First-principles data

According to vdW-DF, an Ir_Co center in NbCo4Cu (F-43m) (1/16 substitution) has a DOS within ~0.4 eV of EF of 1.252 states/eV per atom, a spin polarisation of the electronic states near the Fermi level of -47.36 %, a total magnetization of the cell of 11.95 μ_B and a maximum local spin moment of 0.925 μ_B.
According to hybrid DFT (HSE06), a neutral Bi vacancy in RbGaBiH (P3m1) (36-atom cell) has a theoretical HOMO-LUMO gap of 0.000 eV.
At the hybrid DFT (HSE06) level, O substituting for N (site 8 of 8) in Hf2Zr5TaN8 (P1) (1 in 16) shows a DOS within ~0.4 eV of EF of 0.213 states/eV per atom.
According to PET-OMat-S (machine-learned potential), Hf3Zr3FeSn2 (P-62m) has a ΔEf of -0.4 eV/atom.
At the DFT (r2SCAN) level, a Zn_Ni center (site 2 of 2) in TiNi4Al5 (P4/mmm) (1/16 substitution) shows a unit-cell parameter a of 2.864 angstrom, a length of lattice vector c of 15.49 angstrom, an avg. dopant–NN distance (8 neighbors) of 2.559 angstrom and a ΔV_atom/V_atom of 0.974 %.
At the DFT (PBEsol) level, ZrV2Ge2 (P4/mbm) shows a ΔEf of -0.4 eV/atom.
At the DFT (r2SCAN) level, Mn2Fe2Pt4Ni5 (Cm) shows a net magnetization of 1.5 μB per atom.
According to DFT (PBEsol), ScHf2Zn9 (C2/m) has a DOS within ~0.4 eV of EF of 0.626 states/eV per atom, a Voigt–Reuss–Hill shear modulus of 58.25 GPa, an E_VRH of 148.8 GPa, a ν_VRH of 0.278, an isotropic aggregate VP of 4.630 km/s and a transverse wave speed cT in a polycrystalline solid of 2.570 km/s.
At the DFT-LDA level, AgZn3GaS5 (P1) shows a theoretical maximum gap around the Fermi energy of 1.430 eV and a theoretical HOMO-LUMO gap of 1.430 eV.
According to DFT (PBEsol), Ag5Al(10-10) (P-62m) (film thickness 8.6 Å) has a workfunction of 4.4 eV.
According to r²SCAN+rVV10, the (110) surface of CoB (I41/amd) (4.1 Å film) has a workfunction of 5.3 eV.
According to DFT (r2SCAN), a La_Sr center in SrCuIn3 (I4mm) (1/5 substitution) has a DOS within ~0.4 eV of EF of 0.372 states/eV per atom.
At the DFT (PBEsol) level, Au4In3Sb3 (P3m1) shows a bulk elastic modulus of 85 GPa.
According to DFT (PBEsol), a Ge_Al center (site 1 of 2) in RhNiAl2 (P4/mmm) (1/12 substitution) has a substitutional energy of 1.2 eV.
At the HSEsol level, a P_C center in SnSi4CGe4 (I-4m2) (1/5 substitution) shows a DOS within ~0.4 eV of EF of 0.110 states/eV per atom.
According to BEEF-vdW, a neutral S-on-Mo antisite (site 2 of 2) in VMo2NbS8 (Cm) (24-atom cell, from the pure elements) (remark: doubtful: it includes the strain energy of another functional's geometry) has an energy of formation of 4.9 eV.
According to SG4, TiRuIrSn (Imm2) has an atomic volume of 15 A^3/atom.
At the BEEF-vdW level, a V_Ga^{×} center in Sr6RhGa2 (P31m) (simulation box of 27 atoms) shows a DOS within ~0.4 eV of EF of 0.791 states/eV per atom.
At the hybrid DFT (HSE06) level, In3Te(110) (Pnma) (film thickness 8.8 Å) (remark: doubtful) shows a workfunction of 3.8 eV.
At the r²SCAN+D3(BJ) level, ordered Ga0.2Al0.8P0.8As0.2(100) (Imm2) (film thickness 7.8 Å) shows an IP of 5.9 eV.
At the DFT (PBEsol) level, a Fe_Hf center in AlB2-type hafnium diboride (P6/mmm) (1/8 substitution) (remark: doubtful) shows a DOS within ~0.4 eV of EF of 0.180 states/eV per atom, a total magnetization of the cell of 2.735 μ_B and a maximum local spin moment of 2.502 μ_B.
At the DFT (r2SCAN) level, BaScAuTe3 (P21/m) shows an electron effective mass m* of 0.46 m₀.
According to hybrid DFT (HSE06), Fe2Pt3Al(010) (Cmmm) (film thickness 17.5 Å) has a net magnetization of 1.2 μB per atom.
At the hybrid DFT (HSE06) level, orthorhombic silver indium sulfide(100) (film thickness 7.0 Å) shows an IP of 6.4 eV.